Simulation summary

Compound  Symmetry  System  Functional  Result  experiment
ordered InTe0.5Se0.5  Cm, No. 8  2D slab, N = 2 layers  PET-MAD-S 1.6+D3(BJ) (machine-learned potential)  cleavage energy Ecl 0.30 J/m²  -
wurtzite cadmium selenide  P63mc, No. 186  (10-10) surface, 14.9 Å slab  HSE06@PBE  calculated Eg 1.80 eV  bulk CdSe (P63mc): band gap 1.7 eV (bulk)